{"compound": "YPtB₄", "space_group": "I4/mmm", "method": "r2SCAN", "shortest B–B distance [Å]": 1.68, "nearest-neighbour bond length d(Pt–B) [Å]": 2.21, "nearest-neighbour bond length d(Y–B) [Å]": 2.85}
{"compound": "Mg₃IrPd₂Sn₃", "space_group": "P-62m", "method": "r2SCAN", "nearest-neighbour bond length d(Mg–Ir) [Å]": 2.67, "nearest-neighbour bond length d(Mg–Pd) [Å]": 2.78, "nearest-neighbour bond length d(Ir–Sn) [Å]": 2.82}
{"compound": "Rb₇ZrP₄", "space_group": "Pmn2₁", "method": "r2SCAN+rVV10", "nearest-neighbour bond length d(Zr–P) [Å]": 2.53, "nearest-neighbour bond length d(Rb–P) [Å]": 3.25, "shortest Rb–Rb distance [Å]": 3.38}
{"compound": "NiRuPt₁₄", "space_group": "Amm2", "method": "r2SCAN", "nearest-neighbour bond length d(Ni–Pt) [Å]": 2.67, "nearest-neighbour bond length d(Ru–Pt) [Å]": 2.70, "shortest Pt–Pt distance [Å]": 2.73}
{"compound": "RbLi₆(BO₃)₂F", "space_group": "Pnma", "method": "r2SCAN", "nearest-neighbour bond length d(B–O) [Å]": 1.36, "nearest-neighbour bond length d(Li–F) [Å]": 1.79, "nearest-neighbour bond length d(Li–O) [Å]": 1.89, "nearest-neighbour bond length d(Rb–F) [Å]": 2.79}
{"compound": "Ca7In3O2", "space_group": "Cmmm", "method": "r2SCAN", "nearest-neighbour bond length d(Ca–O) [Å]": 2.33, "shortest In–In distance [Å]": 3.16, "nearest-neighbour bond length d(Ca–In) [Å]": 3.32}
{"compound": "Ti₂Fe₃Ga", "space_group": "P6₃/mmc", "method": "r2SCAN", "shortest Fe–Fe distance [Å]": 2.34, "nearest-neighbour bond length d(Fe–Ga) [Å]": 2.46, "nearest-neighbour bond length d(Ti–Fe) [Å]": 2.83}
{"compound": "Yb₂Te₂S₂O₁₃", "space_group": "P-1", "method": "r2SCAN", "nearest-neighbour bond length d(S–O) [Å]": 1.47, "nearest-neighbour bond length d(Te–O) [Å]": 1.81, "nearest-neighbour bond length d(Yb–O) [Å]": 2.09}
{"compound": "Rb2K3NaCl6", "space_group": "C2/m", "method": "r2SCAN+rVV10", "nearest-neighbour bond length d(Na–Cl) [Å]": 2.94, "nearest-neighbour bond length d(K–Cl) [Å]": 3.05, "nearest-neighbour bond length d(Rb–Cl) [Å]": 3.20}
{"compound": "ordered Ta₀.₅Nb₀.₅Mn", "space_group": "Fm-3m", "method": "r2SCAN", "nearest-neighbour bond length d(Nb–Mn) [Å]": 2.64, "nearest-neighbour bond length d(Ta–Mn) [Å]": 2.64}
{"compound": "La₃ZnSi₃", "space_group": "Imm2", "method": "r2SCAN", "nearest-neighbour bond length d(Zn–Si) [Å]": 2.41, "shortest Si–Si distance [Å]": 2.46, "nearest-neighbour bond length d(La–Si) [Å]": 3.17}
{"compound": "Ca₂PtO₄", "space_group": "Pbca", "method": "r2SCAN", "nearest-neighbour bond length d(Pt–O) [Å]": 2.02, "nearest-neighbour bond length d(Ca–O) [Å]": 2.27}